Computed values

crystal, symmetry, system, theory, remark, result, lab value
Cs₆Rb₈Si₄Te₃F₂₄ (0001) surface, R-3m, -, "HSE06, as a correction to r2SCAN", about 0.6 eV more on a face of like energy, ionisation energy by HSE06 at the most stable face 3.15 eV; electron affinity by HSE06 0.21 eV, -
SmNi₃Ge₃, I4/mmm, -, r²SCAN, 4f moments left out, net magnetic moment 0.0 μB/atom, -
HfZr₃O, Pm-3m, -, r²SCAN, -, shear modulus 73 GPa; Young's modulus 186 GPa, -
MnTeO₅, P2₁/c, element: O, r2SCAN+U, -, energy of a vacancy of O in a face 0.72 eV, -
KTl2In3Se6, C2/m, -, r2SCAN+rVV10, -, formation energy -0.8 eV/atom, -
WMo₂Te₆, Cmcm, -, HSE06 with spin-orbit coupling, -, band gap with spin-orbit coupling in HSE06 1.09 eV; spin splitting at the valence edge in HSE06 0.000 meV; linear coefficient of the valence edge's spin splitting in HSE06 0.00 eV Å; share of Rashba's pattern in the valence edge's spins in HSE06 0.00 %; spin splitting at the conduction edge in HSE06 0.000 meV; linear coefficient of the conduction edge's spin splitting in HSE06 0.00 eV Å, -
HoScReOs₃ (20-25) surface, R3m, -, r²SCAN, -, surface energy 2.5 J/m2, -
AgSc(CO₃)₂, R-3, cadmium incorporated on the silver sublattice (Cd_Ag), the study of a defect in HSE06 (on r2SCAN+rVV10's structures), -, "dopant donor level below the conduction-band bottom, by HSE06 0.68 eV; defect's acceptor level by HSE06, above the valence-band top 4.25 eV; defect's deepest level by HSE06, from the nearer band edge 0.68 eV", -
VRu₃Ir₂, P-62m, -, r²SCAN, -, "spin polarisation of the current, negative for the minority spin 0.00 %; lowest plasma frequency of any direction 4.76 eV; highest plasma frequency of any direction 4.98 eV; resistivity times mean free path 10.8 10⁻¹⁶ Ω m²; resistivity times mean free path, along the best axis 10.3 10⁻¹⁶ Ω m²; resistivity times mean free path, along the worst axis 11.7 10⁻¹⁶ Ω m²", -
Ba₄Zr₄Al₁₄Te, P-3m1, -, r²SCAN, -, net magnetic moment 0.0 μB/atom, -
Ir₄Si₃Te, P2₁/c, -, r²SCAN, -, volume 17 Å³/atom, -
Mn2Fe21B6, Fm-3m, -, r²SCAN, -, volume 10 Å³/atom, -
AcB₆, Pm-3m, hydrogen interstitial defect (Hᵢ), revTPSS, in a cell of 14 atoms, binding energy of one added H atom -1.57 eV; volume that one added H atom takes up 3.4 Å³, -
TaNbS, P4/nmm, -, r²SCAN, -, volume 18 Å³/atom, -
Cs₂MgAuAs, P4/nmm, -, r²SCAN, -, net magnetic moment 0.0 μB/atom, -
CaC2-III, C2/m, -, r2SCANh, -, net magnetic moment 0.0 μB/atom, -
Y₂MgNiO₆, R-3, -, r2SCAN+U, -, shear modulus 74 GPa; Young's modulus 193 GPa, -
Ta₃CoGe₂C, Fd-3m, -, r²SCAN, the magnetic order is undecided, largest atomic moment 0.81 μB; magnetisation 0.11 T; size of the spin polarisation at Fermi level 25 %; lead of parallel spins over the best other order 2.8 meV per magnetic atom, -
Pd2Te3S, Cm, -, r2SCAN+rVV10, -, formation energy -0.3 eV/atom, -
Sr₃GeO, R-3, -, r²SCAN, -, formation energy -1.3 eV/atom, -
Ag2CoGeO4, Pc, "neutral O vacancy, O-rich", r2SCAN+U, -, formation energy 2.8 eV, -
LiMg₂GaTe₄, I-4, -, r2SCAN+rVV10, -, density 4.21 g/cm³; energy above competing phases 15 meV/atom; cohesive energy 3.15 eV/atom, -
Ti3WSb2O12, R-3c, -, HSE06, -, formation energy -2.3 eV/atom, -
CaHf12PbGe4C6, P-6, -, r²SCAN, the magnetic order is undecided, net magnetic moment 0.1 μB/atom, -
Pt₅Ga₃, Cmmm, -, r²SCAN, -, formation energy -0.6 eV/atom, -
ordered InSe₀.₇₅S₀.₂₅, P6₃mc, -, HSE06, -, theoretical band gap 1.3 eV, -
MgTiN₂, R-3m, -, r2SCAN+rVV10, -, bulk modulus 221 GPa, -
MgTa₂O₆, P-31m, -, DD-RSH-CAM with spin-orbit coupling, -, theoretical excess of the least direct gap over the band gap by DD-RSH-CAM 0.27 eV, -
BaSn₃, P6₃/mmc, -, r²SCAN, -, formation energy -0.5 eV/atom, formation enthalpy -194.6 kJ/mol
PaSiSe, I4/mmm, -, r²SCAN, the magnetic order is undecided, largest atomic moment 0.13 μB; magnetisation 0.03 T; size of the spin polarisation at Fermi level 19 %; lead of parallel spins over the best other order 1 meV per magnetic atom, -
Y₃AsSe₃, I4₁32, -, r²SCAN, -, volume 28 Å³/atom, -
LiCuI2, I-42d, (213) surface, r2SCAN+rVV10, -, surface energy 0.3 J/m2, -